First-principles data

PBEsol+DMFT predicts that FeO4Se (space group Cmcm) (remark: not the ground state) has a largest long-lived d-shell local moment in the paramagnetic state of 4.153 μB and a maximum instantaneous local moment of a d shell of 4.260 μB.

PBEsol+DMFT predicts that CrRh6Sn (space group P4/mmm) has a largest long-lived d-shell local moment in the paramagnetic state of 0.929 μB, a maximum instantaneous local moment of a d shell of 2.303 μB and a mass enhancement m*/m of 1.477.